First-principles data

gas-phase dissociative electron attachment e⁻ + GeH2MeCl → GeHMeCl⁻ + H by r2SCAN-D4//ωB97X-D3(BJ) (remark: not checked against measurements) -> 0 K thermochemical limit for the reaction 1.36 eV
gas-phase dissociative electron attachment e⁻ + SnMe3(OMe) → SnMe3 + OCH3⁻ by B2GP-PLYP-D3(BJ)//ωB97X-D3(BJ) (remark: not checked against measurements) -> 0 K thermochemical limit for the reaction 2.03 eV
e + CuClBr → Cl + CuBr+ + 2e (dissociative ionization, gas phase) by ωB97M-V//ωB97X-D3(BJ) (remark: not checked against measurements; the double hybrid and the other functionals disagree) -> 0 K thermochemical limit for the reaction 12.00 eV
gas-phase dissociative electron attachment e⁻ + GeHMeCl → GeHMe⁻ + Cl by r2SCAN-D4//ωB97X-D3(BJ) (remark: not checked against measurements) -> 0 K thermochemical limit for the reaction 2.38 eV
gas-phase dissociative electron attachment e⁻ + InMe2(OH2) → InMe(OH2) + CH3⁻ by B2GP-PLYP-D3(BJ)//ωB97X-D3(BJ) (remark: not checked against measurements) -> 0 K thermochemical limit for the reaction 1.10 eV
gas-phase reaction e + FeF2(CO)4 → CO⁺ + FeF2(CO)3 + 2e by PBE0-D3(BJ)//ωB97X-D3(BJ) (remark: not checked against measurements; a ground state's spin is unsure) -> 0 K thermochemical limit for the reaction 14.08 eV
the gas-phase dissociative electron attachment e⁻ + Ga(OAc) → Ga + OAc⁻ by PBE0-D3(BJ)//ωB97X-D3(BJ) (remark: not checked against measurements) -> 0 K thermochemical limit for the reaction 1.50 eV
gas-phase dissociative electron attachment e⁻ + Ru(acac) → Ru + acac⁻, acac: acetylacetonato by CCSD(T)//ωB97X-D3(BJ) (remark: not checked against measurements; a ground state's spin is unsure; an atom's spin-orbit lowering may be too small) -> 0 K thermochemical limit for the reaction 0.57 eV
electron-attachment-induced CF3CO loss from gas-phase (CF3CO)2O giving CF3CO2⁻, parent molecule: trifluoroacetic anhydride by B2GP-PLYP-D3(BJ)//ωB97X-D3(BJ) (remark: not checked against measurements) -> 0 K thermochemical limit for the reaction -0.61 eV
e + B(CF3)Cl2 → Cl + B(CF3)Cl+ + 2e (dissociative ionization, gas phase) by PBE0-D3(BJ)//ωB97X-D3(BJ) (remark: not checked against measurements) -> 0 K thermochemical limit for the reaction 13.41 eV
the gas-phase dissociative ionization e⁻ + WCp(NO) → W(NO)⁺ + Cp + 2 e⁻ by B2GP-PLYP-D3(BJ)//ωB97X-D3(BJ) (remark: not checked against measurements; a ground state's spin is unsure; spin-contaminated) -> 0 K thermochemical limit for the reaction 12.59 eV
gas-phase dissociative ionization e⁻ + 1-C4F8 → CF3CF2CFCF + F⁺ + 2 e⁻, parent molecule: octafluoro-1-butene by PBE0-D3(BJ)//ωB97X-D3(BJ) -> 0 K thermochemical limit for the reaction 22.76 eV